First-principles data

low-cristobalite SiO2(101) (single-silanol coverage: 4.9 nm⁻²), band of the O-H stretch of hydrogen-bonded OH bonded to Si (the higher in wavenumber of 2 such; one mode per cell) at the reacting site after the step O-SiMe3* + ZrCp(NMe2)3 → O-Zr(C5H5)(NMe2)2* + SiMe3(NMe2) (earlier: SiMe3(NMe2) binds at O-H and loses NMe2 as HNMe2), cell area 1.6 nm² / r2SCAN+rVV10 (remark: such values missed their lab check in r2SCAN+rVV10; the product may have lower forms; rough for a hydrogen-bonded group) / anharmonicity-corrected wavenumber (Morse model): 3309 cm^-1